Simulation summary

r²SCAN predicts that Ti₂Mn₃Te₄ (titanium manganese telluride) (Cm) (remark: doubtful) has a mean density of states in a window of roughly ±0.4 eV centred on EF of 0.448 states/eV per atom, a spin polarisation near the Fermi level of -6.10 % and a maximum spin magnetic moment on a single atom of 3.684 μ_B. r²SCAN+SOC predicts that a Cd atom occupying a Nb lattice site in Nb₂C (niobium carbide) (P3̄m1) (site fraction 1/18) has a mean density of states in a window of roughly ±0.4 eV centred on EF of 0.390 states/eV per atom. r²SCAN gives a neutral Pd vacancy defect in Ca₂Pd₂Cu₄P₅ (calcium palladium copper phosphide) (I4/mmm) (26-atom simulation cell) a mean density of states in a window of roughly ±0.4 eV centred on EF of 0.278 states/eV per atom. HSE06 predicts that a Lu atom occupying a Rh lattice site in A15 Cr₃Rh (doped with 25% lutetium) has a mean density of states in a window of roughly ±0.4 eV centred on EF of 0.817 states/eV per atom. PBEsol gives substitutional Rh in Bi-I (site fraction 1/32) (remark: doubtful) a mean density of states in a window of roughly ±0.4 eV centred on EF of 0.385 states/eV per atom. HSE06 gives a Cu atom occupying a Ni lattice site in Y-Pt-Ni compound Y₃Pt₂Ni (P4/mmm) (doped with 25% copper) (remark: doubtful: the k-mesh, or the interpolation on it, may be too coarse) a mean density of states in a window of roughly ±0.4 eV centred on EF of 0.522 states/eV per atom. r²SCAN-L gives a Ti atom occupying a Ta lattice site in Ta-W-Mo compound TaW₂Mo₃ (P4/mmm) (site fraction 1/4) a mean density of states in a window of roughly ±0.4 eV centred on EF of 0.503 states/eV per atom. r²SCAN gives a neutral N vacancy defect in Mo₂CrPtN (molybdenum chromium platinum nitride) (P4/mmm) (30-atom simulation cell) (remark: doubtful) a mean density of states in a window of roughly ±0.4 eV centred on EF of 0.721 states/eV per atom, a spin polarisation near the Fermi level of -9.34 %, a M_tot per cell of 5.793 μ_B and a maximum spin magnetic moment on a single atom of 2.240 μ_B. PBEsol gives a Cl atom occupying a Te lattice site (site 2 of 2) in RhPd₃Te₆ (rhodium palladium telluride) (R3) (site fraction 1/18) a mean density of states in a window of roughly ±0.4 eV centred on EF of 0.521 states/eV per atom. r²SCAN gives the Sc-Pd-Cu-Ga compound Sc₄Pd₂CuGa (R3̄m) a mean density of states in a window of roughly ±0.4 eV centred on EF of 0.609 states/eV per atom. PBEsol gives a Sn atom occupying an As lattice site (7-fold site) in Sc₃As₂ (scandium arsenide) (Pnma) (site fraction 1/16) a mean density of states in a window of roughly ±0.4 eV centred on EF of 0.822 states/eV per atom. r²SCAN+SOC predicts that a neutral B vacancy defect (site 1 of 3) in ScNbB₃ (scandium niobium boride) (Cmcm) (50-atom simulation cell) has a mean density of states in a window of roughly ±0.4 eV centred on EF of 0.301 states/eV per atom. r²SCAN gives Co substituting for Pt in PtPd4InGe (P4/mmm) (1 in 4) (remark: doubtful) a mean density of states in a window of roughly ±0.4 eV centred on EF of 0.332 states/eV per atom and a spin polarisation near the Fermi level of -11.13 %. LAK gives GeNi₂RhSc₃Si₂ (Pm) a mean density of states in a window of roughly ±0.4 eV centred on EF of 0.466 states/eV per atom. PBEsol predicts that neutral C at an interstitial site in Sc₂HfB₆ (scandium hafnium boride) (P6/mmm) (27-atom simulation cell) has a mean density of states in a window of roughly ±0.4 eV centred on EF of 0.209 states/eV per atom. HSE06 predicts that neutral Nb on the Ta site in Hf-Ta-Nb compound HfTaNb (P3m1) (27-atom simulation cell) has a mean density of states in a window of roughly ±0.4 eV centred on EF of 0.998 states/eV per atom. v2-sregTM gives a Ge atom occupying an In lattice site (site 4 of 6) in Au₅Ag₂In₆Sb₂ (gold silver indium antimonide) (P1) (site fraction 1/12) a mean density of states in a window of roughly ±0.4 eV centred on EF of 0.329 states/eV per atom. r²SCAN predicts that Zn substituting for Fe in HfFeAl5 (P4/mmm) (1 in 4) has a mean density of states in a window of roughly ±0.4 eV centred on EF of 0.351 states/eV per atom. r²SCAN gives a Ba atom occupying a Sr lattice site (3-fold site) in Sr-Ag compound Sr₂Ag (C2/m) (site fraction 1/24) a mean density of states in a window of roughly ±0.4 eV centred on EF of 0.819 states/eV per atom. AM05 predicts that the Y-Sc-Ni compound YSc₃Ni₄ (R3̄m) has a mean density of states in a window of roughly ±0.4 eV centred on EF of 0.689 states/eV per atom. r²SCAN+SOC gives a vanadium atom occupying a Ti lattice site in C₂Ge₂Nb₃Ti (P3m1) (site fraction 1/4) a mean density of states in a window of roughly ±0.4 eV centred on EF of 0.443 states/eV per atom. HSE06 predicts that an Al atom occupying a Sn lattice site in Ni-Sn compound NiSn₄ (P4/nbm) (doped with 12.5% aluminum) (remark: doubtful: this method may have relaxed the cell to another structure than the given one) has a mean density of states in a window of roughly ±0.4 eV centred on EF of 0.335 states/eV per atom. LDA gives a Pb atom occupying a Zr lattice site in Zr₂GaN (zirconium gallium nitride) (P6₃/mmc) (site fraction 1/16) a mean density of states in a window of roughly ±0.4 eV centred on EF of 0.402 states/eV per atom. v2-sregTM predicts that Si substituting for Ge (site 2 of 2) in Fe15GaGe4 (P4/mmm) (25% Si) has a mean density of states in a window of roughly ±0.4 eV centred on EF of 0.647 states/eV per atom, a spin polarisation near the Fermi level of -30.10 %, a M_tot per cell of 33.69 μ_B and a maximum spin magnetic moment on a single atom of 2.376 μ_B.